Computed values

Within rev-vdW-DF2, monoclinic NiAsSe$_3$ (C2/m) (-2.4% biaxial strain in the (001) plane) is found to have a near-Fermi-level density of states (DOS, window half-width ≈ 0.2 eV) of 0.618 states/eV per atom, an elastic strain energy of 5.737 meV/atom and an average in-plane stress (tensile positive) of -1.855 GPa.